Within HSE06 on r2SCAN geometries, an In atom (bonded to 7 O; 2.46 Å from the defect) at an O vacancy holding two H (charge +2; as one H on metal and a hydroxyl; the missing O was bonded to 1 In and 2 Zn; nearest metals Zn at 1.9 Å, Zn at 2.0 Å, In at 2.1 Å, In at 3.3 Å and Ga at 3.4 Å) in amorphous In-Ga-Zn oxide (In:Ga:Zn = 3:1:2) (remark: such values missed their lab check, which had only other elements; a learned potential made the glass) is found to have a quadrupole coupling C_Q of ¹¹⁵In of -101 MHz.
Within LAK on r2SCAN geometries, an In atom (bonded to 5 O; 3.90 Å from the defect) at an O vacancy holding two H (charge 0; as two H on metals; the missing O was bonded to 2 In and 2 Zn; nearest metals Zn at 1.8 Å, In at 2.2 Å, In at 2.4 Å, Zn at 2.6 Å and Ga at 3.3 Å) in amorphous In-Ga-Zn oxide (In:Ga:Zn = 1:1:2) (remark: such values missed their lab check, which had only other elements; a learned potential made the glass) is found to have a quadrupole coupling C_Q of ¹¹⁵In of -212 MHz.
Within HSE06 on r2SCAN geometries, an In atom (bonded to 5 O; to 6 O without the defect; 2.36 Å from the defect) at an O vacancy with one H 3.1 Å away (charge -1; as H on metal; the missing O was bonded to 3 In; the metals nearest to the vacant site are In at 1.5 Å, In at 2.1 Å, In at 2.4 Å, Zn at 2.4 Å and In at 3.6 Å) in indium zinc oxide (amorphous, 2 In per 1 Zn) (remark: such values missed their lab check, which had only other elements; a learned potential made the glass; it may ionize in a larger cell; metals trap two of the electrons, and in HSE06 such forms are almost never as stable as charge +1; includes a lasting rearrangement of the glass) is found to have a quadrupole coupling C_Q of ¹¹⁵In of -396 MHz.
Within HSE06 on r2SCAN geometries, an In atom (bonded to 5 O at 2.08 to 2.19 Å) in In-Ga-Zn oxide (amorphous, 10:1:1 metal atomic ratio) (quenched structure 5, no defects) (remark: such values missed their lab check, which had only other elements; a learned potential made the glass) is found to have a quadrupole coupling C_Q of ¹¹⁵In of 241 MHz.
Within HSE06 on r2SCAN geometries, an In atom (bonded to 5 O at 2.09 to 2.19 Å) in indium gallium oxide (amorphous, 3 In per 1 Ga) (quenched structure 7, no defects) (remark: such values missed their lab check, which had only other elements; a learned potential made the glass) is found to have a quadrupole coupling C_Q of ¹¹⁵In of 207 MHz.
An In atom (bonded to 7 O; to 6 O without the defect; 3.56 Å from the defect) at an O vacancy with one H 3.2 Å away (charge -1; as H on metal; the missing O was bonded to 3 In and 1 Ga; the metals nearest to the vacant site are Ga at 1.7 Å, In at 1.8 Å, In at 2.5 Å, Ga at 3.6 Å and Ga at 3.7 Å) in amorphous In-Ga oxide (In:Ga = 1:1) was studied in HSE06 on r2SCAN geometries (remark: such values missed their lab check, which had only other elements; a learned potential made the glass; metals trap two of the electrons, and in HSE06 such forms are almost never as stable as charge +1), where its quadrupole coupling C_Q of ¹¹⁵In equals 231 MHz.
Within r²SCAN, an In atom (bonded to 6 O; to 5 O without the defect; 3.86 Å from the defect) at an O vacancy holding one H (charge +1; as H on metal; the missing O was bonded to 1 In and 2 Zn; nearest metals Zn at 1.9 Å, In at 1.9 Å, Zn at 1.9 Å, Ga at 3.5 Å and Ga at 3.7 Å) in In-Ga-Zn oxide (amorphous, 1:2:1 metal atomic ratio) (remark: such values missed their lab check, which had only other elements; a learned potential made the glass; includes a lasting rearrangement of the glass) is found to have a quadrupole coupling C_Q of ¹¹⁵In of 188 MHz and a field-gradient asymmetry η of 0.34.
An In atom (bonded to 7 O; 3.68 Å from the defect) at an O vacancy with one H 4.0 Å away (charge -1; as H on metal; the missing O was bonded to 2 In and 2 Zn; the metals nearest to the vacant site are Ga at 1.6 Å, In at 1.6 Å, Zn at 2.1 Å, Ga at 3.2 Å and Zn at 3.4 Å) in In-Ga-Zn oxide (amorphous, 3:1:1 metal atomic ratio) was studied in LAK on r2SCAN geometries (remark: such values missed their lab check, which had only other elements; a learned potential made the glass; it may ionize in a larger cell; metals trap two of the electrons, and in HSE06 such forms are almost never as stable as charge +1; the sign means little, as η is near 1), where its quadrupole coupling C_Q of ¹¹⁵In equals -182 MHz.
An In atom (bonded to 6 O at 2.14 to 2.28 Å) in In-Ga-Zn oxide (amorphous, 3:2:1 metal atomic ratio) (quenched structure 7, no defects) was studied in r²SCAN (remark: such values missed their lab check, which had only other elements; a learned potential made the glass), where its quadrupole coupling C_Q of ¹¹⁵In equals -132 MHz and its field-gradient asymmetry η equals 0.79.
Within r²SCAN, an In atom (bonded to 5 O at 2.09 to 2.21 Å) in amorphous In-Zn oxide (In:Zn = 1:2) (defect-free, quenched sample 3) (remark: such values missed their lab check, which had only other elements; a learned potential made the glass) is found to have a quadrupole coupling C_Q of ¹¹⁵In of 213 MHz and a field-gradient asymmetry η of 0.53.
An In atom (bonded to 5 O at 2.06 to 2.29 Å) in indium zinc oxide (amorphous, 5 In per 1 Zn) (quenched structure 5, no defects) was studied in HSE06 on r2SCAN geometries (remark: such values missed their lab check, which had only other elements; a learned potential made the glass), where its quadrupole coupling C_Q of ¹¹⁵In equals 245 MHz.
An In atom (bonded to 6 O; 3.85 Å from the defect) at an O vacancy (charge 0; the missing O was bonded to 4 In; nearest metals In at 1.9 Å, In at 2.2 Å, In at 2.3 Å, In at 2.7 Å and In at 3.9 Å) in In-Ga-Zn oxide (amorphous, 4:1:1 metal atomic ratio) was studied in HSE06 on r2SCAN geometries (remark: such values missed their lab check, which had only other elements; a learned potential made the glass), where its quadrupole coupling C_Q of ¹¹⁵In equals -209 MHz.
Within r²SCAN, an In atom (bonded to 5 O; 3.74 Å from the defect) at an O vacancy with one H 2.3 Å away (charge -1; as H on metal; the missing O was bonded to 2 In and 1 Zn; the metals nearest to the vacant site are In at 1.6 Å, In at 1.8 Å, Zn at 2.3 Å, Zn at 2.8 Å and Zn at 3.3 Å) in In-Ga-Zn oxide (amorphous, 2:1:2 metal atomic ratio) (remark: such values missed their lab check, which had only other elements; a learned potential made the glass; metals trap two of the electrons, and in HSE06 such forms are almost never as stable as charge +1) is found to have a quadrupole coupling C_Q of ¹¹⁵In of -319 MHz and a field-gradient asymmetry η of 0.19.
An In atom (bonded to 5 O; 3.83 Å from the defect) at an O vacancy (charge +2; the missing O was bonded to 1 In and 3 Zn; nearest metals Zn at 1.8 Å, Zn at 2.0 Å, Zn at 2.2 Å, In at 2.4 Å and Ga at 3.5 Å) in amorphous In-Ga-Zn oxide (In:Ga:Zn = 1:1:4) was studied in LAK on r2SCAN geometries (remark: such values missed their lab check, which had only other elements; a learned potential made the glass), where its quadrupole coupling C_Q of ¹¹⁵In equals 262 MHz.
An In atom (bonded to 5 O; 3.45 Å from the defect) at an O vacancy with one H 2.9 Å away (charge -1; as H on metal; the missing O was bonded to 2 In, 1 Ga and 1 Zn; the metals nearest to the vacant site are Ga at 1.6 Å, In at 1.9 Å, Zn at 2.3 Å, In at 2.3 Å and Zn at 3.0 Å) in amorphous In-Ga-Zn oxide (In:Ga:Zn = 2:1:1) was studied in HSE06 on r2SCAN geometries (remark: such values missed their lab check, which had only other elements; a learned potential made the glass; it may ionize in a larger cell; metals trap two of the electrons, and in HSE06 such forms are almost never as stable as charge +1), where its quadrupole coupling C_Q of ¹¹⁵In equals 265 MHz.
An In atom (bonded to 5 O at 2.00 to 2.39 Å) in indium gallium oxide (amorphous, 2 In per 1 Ga) (quenched structure 4, no defects) was studied in HSE06 on r2SCAN geometries (remark: such values missed their lab check, which had only other elements; a learned potential made the glass), where its quadrupole coupling C_Q of ¹¹⁵In equals 328 MHz.